When the (0 1 0) face of BrCsI2 in Pnma (13.1 Å film) is calculated with DFT (PBEsol), the surface energy is 0.07 J/m².